DFT results

## MgGa2SiN4 [I-42m]
r2SCAN+rVV10 results
net magnetic moment: 0.00 μB per atom

## β-NaFeO2-type LiGaSe<sub>2</sub>
HSE06 hybrid DFT results
net magnetic moment: 0.00 μB per atom

## Sr<sub>5</sub>Nb<sub>4</sub>O<sub>15</sub> [P-3c1, #165]
r2SCANh results
net magnetic moment: 0.00 μB per atom

## NaCu<sub>2</sub>O<sub>2</sub> [Pnma, #62]
r2SCAN meta-GGA results
net magnetic moment: 0.00 μB per atom

## NaSb [P21/c]
r2SCAN meta-GGA results
net magnetic moment: 0.00 μB per atom

## Y2NiGaSi5 [Amm2]
r2SCAN meta-GGA results
net magnetic moment: 0.00 μB per atom

## MgZr<sub>2</sub>Ag [P4mm, #99]
r2SCAN meta-GGA results
net magnetic moment: 0.00 μB per atom

## La<sub>3</sub>GdO [Pm-3m, #221]
r2SCAN meta-GGA results
net magnetic moment: 0.00 μB per atom